- YCuS2 (space group Pnma, no. 62), Zr dopant on an Y site: DFT-HSE06 (+1/0) thermodynamic transition level above the valence band edge 1.80 eV, (+1/0) thermodynamic transition level below the conduction band edge 0.86 eV, (0/−1) thermodynamic transition level above the valence band edge 2.52 eV, (0/−1) thermodynamic transition level below the conduction band edge 0.15 eV
- α-beryllium diiodide, Fe dopant on a Be site: DD-RSH-CAM (+1/0) thermodynamic transition level above the valence band edge 0.61 eV, (+1/0) thermodynamic transition level below the conduction band edge 5.28 eV, (0/−1) thermodynamic transition level above the valence band edge 5.29 eV, (0/−1) thermodynamic transition level below the conduction band edge 0.59 eV
- spinel tritin tetranitride, Sn interstitial: r2SCAN with HSE06 band edges (remark: further charges may be stable) (+4/+3) thermodynamic transition level above the valence band edge 1.51 eV, (+4/+3) thermodynamic transition level below the conduction band edge 0.12 eV, (+3/+2) thermodynamic transition level above the valence band edge 1.57 eV, (+3/+2) thermodynamic transition level below the conduction band edge 0.07 eV, (+2/+1) thermodynamic transition level above the valence band edge 1.60 eV, (+2/+1) thermodynamic transition level below the conduction band edge 0.03 eV
- Ag2BeSnSe4 (space group I-4, no. 82), Cr dopant on a Sn site: r2SCAN+rVV10 with HSE06 band edges (0/−1) thermodynamic transition level above the valence band edge 1.05 eV, (0/−1) thermodynamic transition level below the conduction band edge 0.38 eV
- Sr2AlNbO6 (space group Fm-3m), Si on Al's site: DD-RSH-CAM (remark: further charges may be stable) (+1/0) thermodynamic transition level above the valence band edge 4.70 eV, (+1/0) thermodynamic transition level below the conduction band edge 1.03 eV
- InGeTe3 (space group P-31m, no. 162), O dopant on a Te site: DFT-HSE06 (remark: further charges may be stable) (+2/0) thermodynamic transition level above the valence band edge 0.02 eV, (+2/0) thermodynamic transition level below the conduction band edge 1.03 eV
- corundum (aluminum(III) oxide), Rh dopant on an Al site: r2SCAN with HSE06 band edges (remark: further charges may be stable) (0/−1) thermodynamic transition level above the valence band edge 5.58 eV, (0/−1) thermodynamic transition level below the conduction band edge 2.51 eV, (−1/−2) thermodynamic transition level above the valence band edge 6.34 eV, (−1/−2) thermodynamic transition level below the conduction band edge 1.75 eV, (−2/−4) thermodynamic transition level above the valence band edge 7.80 eV, (−2/−4) thermodynamic transition level below the conduction band edge 0.29 eV
- YAM (yttrium aluminium monoclinic), Y interstitial: r2SCAN with HSE06 band edges (+3/+2) thermodynamic transition level above the valence band edge 4.92 eV, (+3/+2) thermodynamic transition level below the conduction band edge 1.20 eV, (+2/+1) thermodynamic transition level above the valence band edge 5.17 eV, (+2/+1) thermodynamic transition level below the conduction band edge 0.96 eV, (+1/0) thermodynamic transition level above the valence band edge 5.33 eV, (+1/0) thermodynamic transition level below the conduction band edge 0.79 eV